HSE06 gives a Pt-on-Hf substitution (Pt_Hf) in monoclinic hafnium zirconate in Pc, monoclinic (μ_tot(q = -1) = 1 μB, μ_tot(q = -2) = 0 μB, q = -2 in a metastable atomic configuration) (remark: one vibration describes it poorly; such values missed their lab check) a Huang Rhys factor (charge -1, from the geometry of charge -2) of 42, an effective phonon energy (charge -1, along the -1/-2 configuration coordinate) of 29 meV, a Huang Rhys factor (charge -2, from the geometry of charge -1) of 43, an effective phonon energy (charge -2, along the -1/-2 configuration coordinate) of 30 meV and an emission width at 0 K (electron capture at charge -1) of 0.52 eV.

r2SCAN predicts that B at the coincidence interface of Ru(0001) with Ti-terminated TiN(111) (substituting for Ru 1.6 Å from the interface plane, one solute atom per 1.01 nm², matched at 16:13 surface cells, rotated by 13.9°, TiN strained by 0.3% and 0.3%) (remark: not checked against measurements; an idealized interface, with no sites tried inside the TiN) has a segregation energy from an interstitial site in bulk Ru (negative if bound) of -0.45 eV.

r2SCAN molecular dynamics gives the recoil ejection of Si from the surface of clean Si₀.₅Ge₀.₅(100)-p(2×2) surface with buckled dimers (kick 25° from the outward normal at a random open azimuth to the Si atom, which has 3 Si-Ge bonds to the surface and lies 0.88 Å below the highest atom, 1.22 nm² cell at 0 K, one trajectory after a recoil of 6.818 eV) a kinetic energy of the Si along the normal (at 93.01 fs) of 0.58 eV and a kinetic energy of the Si along the normal (at 118.68 fs) of 0.43 eV.

HSE06 on r2SCAN geometries predicts that an In atom (bonded to 5 O; to 6 O without the defect; 2.38 Å from the defect) at an O vacancy (charge 0; the missing O was bonded to 1 In, 1 Ga and 2 Zn; nearest metals Ga at 1.7 Å, Zn at 1.8 Å, Zn at 2.3 Å, In at 2.4 Å and Zn at 3.2 Å) in amorphous InGaZnO4 (remark: such values missed their lab check, which had only other elements; a learned potential made the glass) has a quadrupole coupling C_Q of ¹¹⁵In of -304 MHz.

r2SCAN predicts that a substitutional W dopant (W_C) in cubic diamond (carbon) (most stable configuration of each charge state) has a transition level above valence band (+1/0) of 0.72 eV, a pressure coefficient of the transition level's height above the valence band (+1/0) of 1 meV/GPa and a pressure coefficient of the transition level's depth below the conduction band (+1/0) of 4 meV/GPa.

unimolecular rate theory on ωB97M-V//PBE0-D3(BJ) predicts that gaseous Al(EtCp)I2 (10 Pa in 100 Pa N₂) (remark: this method missed its lab check on main-group rates; faster routes may be missing) has a log10 of an upper bound on the total one-step unimolecular decomposition rate in s⁻¹ (100 °C) of -14.8, a log10 of an upper bound on the total one-step unimolecular decomposition rate in s⁻¹ (200 °C) of -8.9, a log10 of an upper bound on the total one-step unimolecular decomposition rate in s⁻¹ (300 °C) of -5.0, a log10 of an upper bound on the total one-step unimolecular decomposition rate in s⁻¹ (400 °C) of -2.3 and a temperature at which an upper bound on the total one-step unimolecular decomposition rate reaches 0.01 s⁻¹ of 415 °C.

RPBE//r2SCAN+rVV10 gives the reaction Co(CH3)* + Cl* + CH4(g) → Co(CH3)2* + HCl(g) at the added Co atom (originally bonded to 4 Cl) on CoCl₂(101̄4) plus one CoCl₂ unit (A = 1.49 nm² per surface cell) (remark: not checked against measurements; another spin state is close in energy; its electronic state is in doubt) a reaction energy of the ligand's uptake of 1.13 eV.

RPBE ΔSCF on r2SCAN+rVV10 geometries predicts that a surface Mo atom (bonded to O and 10 Mo, and to C of the adsorbate; 1.1 Å below the adsorbate-free surface's top heavy atom; one of 2 alike) beside reacted HfCp2Me2 (split into C11H13Hf (on O) and CH3 (on Mo)) on Mo(110) surface with a 1/2 ML (2×1) oxygen overlayer in threefold sites (coverage = 0.89/nm2) (remark: its lab check passed, but had no case like this; other products may be lower) has a core-level Mo 3d5/2 binding energy (from the Fermi level, calibrated to one measured line) of 228.09 eV and a core-level Mo 3d5/2 binding-energy shift (relative to the substrate's own line) of 0.20 eV.

r2SCAN+rVV10 predicts that the reaction SiMe2(nBu)(NMe2) → C8H20NSi* + H* (by C-H scission, with the H going to the surface's N; SiMe2(nBu)(NMe2) = butyl(dimethylamino)dimethylsilane) on clean (100)-oriented TiN surface (slab cell with a surface area of 1.16 nm²) (remark: crowded by its periodic images) has a Bader charge of the reacting Ti atom at the transition state of 1.86 e, a Bader charge of the reacting N atom at the transition state of -1.75 e, a Bader charge of the reacting C atom at the transition state of -1.18 e and a Bader charge of the reacting H atom at the transition state of 0.33 e.

ωB97M-V/C-PCM//B3LYP-D4 predicts that aqueous-phase Si–Br cleavage through HF attack on a Si(SiH₃)₃–Br cluster representing silicon after halogen etching (2 additional explicit water molecules, 1 M etchant, associative mechanism) (remark: this method missed its lab check) has a Gibbs energy barrier at 25 °C (largest rise from the reactants or any minimum reached first) of 58.8 kJ/mol and a log10 of the Eyring rate per bond in s⁻¹ (25 °C, 1 mol/L of etchant) of 2.5.

r2SCAN+rVV10 gives a single Ir adatom on Ir(111) with In in a quarter of its top layer (remark: the added element's arrangement is assumed) a distance to the nearest Ir atom (at its lowest site) of 2.48 Å, a height above the clean surface's outermost atom (at its lowest site) of 1.28 Å, a Bader charge (at its lowest site) of -0.23 e and a magnitude of its Hirshfeld spin moment (at its lowest site) of 0.95 μB.

PBEsol ΔSCF on r2SCAN+rVV10 geometries predicts that a surface Al atom (bonded to 3 O, and to F of the adsorbate; 0.3 Å above the adsorbate-free surface's top heavy atom) beside intact adsorbed XeF2 on bare (0001) surface of α-Al₂O₃ (coverage = 0.73/nm2) (remark: its lab check passed, but had no case like this; at best metastable, as a reacted form is lower) has a core-level Al 2p3/2 binding-energy shift (relative to the substrate's own line) of -0.04 eV.